Relaxed structures from a DFT study of one Zr atom on free-standing monolayer 1T-HfS2 with one S vacancy in the upper face

They can include metastable forms and reference structures, such as a clean host or a free molecule. Learned potentials proposed many of the starting structures, and made any amorphous part.

A slab (Hf16S31Zr, net moment 2 μB), relaxed in r2SCAN+rVV10:
48
Lattice="14.5334 0 0 -7.2667 12.5863 0 0 0 17" pbc="T T F"
S 5.378 11.06 6.682
S 10.67 2.326 6.987
S -5.353 11.475 6.957
S 3.785 2.212 7.208
S 7.265 8.244 7.168
S -3.611 8.337 7.205
S -1.73 11.604 7.203
S 1.882 11.606 7.221
S 7.271 2.139 7.295
S -1.759 5.282 7.284
S 9.024 5.261 7.306
S 3.644 8.269 7.268
S 0.066 8.387 7.284
S 1.817 5.249 7.395
S 5.396 5.208 7.399
Hf 12.433 0.72 7.506
S -0.116 2.14 7.482
Hf 1.979 0.957 8.316
Hf 7.284 10.423 8.292
Hf -3.573 10.472 8.522
Hf 3.658 10.388 8.568
Hf 0.054 10.52 8.632
Hf 9.109 1.139 8.674
Hf 10.943 4.265 8.692
Hf 9.08 7.34 8.701
Hf -1.803 7.387 8.687
Hf 5.498 1.079 8.75
Hf 7.251 4.229 8.795
Hf 1.819 7.32 8.793
Hf 5.427 7.281 8.775
Hf 3.528 4.103 8.862
Hf -0.028 4.344 8.91
S 11.427 0.147 9.689
Zr -0.582 1.377 9.936
S -5.522 9.588 9.933
S 5.574 9.598 9.979
S -3.741 12.546 9.997
S 7.356 0.005 10.117
S 1.68 2.858 10.108
S -3.624 6.373 10.13
S -1.813 9.523 10.06
S 1.896 9.532 10.103
S 5.451 3.092 10.245
S 9.139 3.122 10.155
S 7.294 6.322 10.216
S -1.933 3.422 10.318
S 3.647 6.302 10.256
S -0.008 6.416 10.299

A slab (Hf16S31Zr, net moment 2 μB), relaxed in r2SCAN+rVV10:
48
Lattice="14.5334 0 0 -7.2667 12.5863 0 0 0 17" pbc="T T F"
S 0.427 2.764 6.245
S 10.13 2.329 7.001
S -1.859 5.334 7.252
S 2.115 5.337 7.388
S 8.977 5.303 7.514
S 7.299 8.228 7.484
S 0.063 8.48 7.496
S 5.523 11.371 7.528
Zr -0.184 0.904 7.554
S 5.523 5.279 7.637
S 3.706 8.427 7.638
S -3.662 8.479 7.566
S 3.781 2.134 7.702
S 7.077 2.156 7.667
S -1.826 11.619 7.711
S 1.961 11.636 7.714
S -5.526 11.757 7.872
Hf 11.415 0.713 8.205
Hf 0.121 4.126 8.321
Hf 10.911 4.058 8.576
Hf -1.775 7.312 8.818
Hf 7.305 10.159 8.805
Hf 1.779 7.301 8.906
Hf 9.24 7.253 9.049
Hf -0.007 10.515 9.037
Hf 7.314 4.214 9.131
Hf 3.722 4.276 9.087
Hf 5.45 7.277 9.109
Hf 8.782 1.163 9.223
S 12.954 2.398 9.16
Hf -3.592 10.539 9.153
Hf 5.576 1.116 9.314
Hf 2.26 1.233 9.271
Hf 3.601 10.344 9.257
S -0.015 6.088 10.127
S 1.686 3.331 10.31
S -3.495 6.108 10.267
S 9.283 3.259 10.422
S -1.778 9.333 10.41
S 9.045 9.402 10.433
S 3.613 6.349 10.5
S 7.334 6.325 10.515
S 1.777 9.32 10.504
S 5.611 9.473 10.501
S 3.569 12.575 10.465
S 5.448 3.249 10.64
S -0.034 12.414 10.66
S -3.571 12.497 10.755

A slab (Hf16S31Zr, net moment 2 μB), relaxed in r2SCAN+rVV10:
48
Lattice="14.5334 0 0 -7.2667 12.5863 0 0 0 17" pbc="T T F"
S 3.716 2.149 6.52
S 10.684 2.162 6.499
S 7.211 8.177 6.499
S -1.869 5.215 6.646
S -3.688 8.367 6.646
S 5.434 11.532 6.635
S -0.013 1.987 6.717
S 7.221 2.074 6.662
S 1.801 5.22 6.664
S 5.403 5.222 6.662
S 9.023 5.213 6.651
S 3.59 8.34 6.677
S -0.037 8.373 6.664
S -1.849 11.541 6.663
S 1.748 11.531 6.676
S -5.556 11.586 6.716
Hf 12.411 1.176 7.759
Hf 7.22 10.166 7.759
Zr 2.073 1.2 8.017
Hf -0.029 4.159 8.048
Hf -3.683 10.488 8.048
Hf 8.912 1.032 8.142
Hf 7.181 4.15 8.109
Hf 10.819 4.224 8.106
Hf 5.346 7.208 8.142
Hf -1.844 7.33 8.059
Hf 1.751 7.275 8.102
Hf 9.064 7.263 8.106
Hf 3.556 10.448 8.07
Hf -0.094 10.471 8.102
Hf 5.377 1.077 8.166
Hf 3.618 4.124 8.166
S 10.946 0.031 9.426
S 12.645 3.019 9.437
S 8.934 9.447 9.437
S 5.496 9.469 9.426
S -0.075 6.262 9.534
S -1.885 9.397 9.534
S 1.787 9.427 9.526
S 9.059 3.122 9.553
S 1.658 3.202 9.649
S 3.573 6.26 9.607
S 7.23 6.29 9.553
S 10.854 6.27 9.55
S -3.667 12.426 9.649
S -0.062 12.556 9.607
S 5.52 3.191 9.683
Hf 3.582 2.071 10.501
